Calculated properties

Formula; Case; Method; Remark; Saturation coverage (until sites run out or further molecules gain over 0.6 eV less than the first) [molecules per nm²]
SiOCH model surface of methylated a-SiO2 (2.8 Si-CH3/nm², 1.4 OH/nm²); inhibitor layer of butylamine (bound by BuNH2 + OH* → C4H10N* + H2O), simulation cell cross-section 1.45 nm²; HSE06-D3(BJ)//r²SCAN+rVV10; "r2SCAN+rVV10 missed its lab check on layers' densities and losses; another form might fill its gaps; one patch of a glass that a learned potential made; the slab may have a lower form; this layer may not form"; 0.7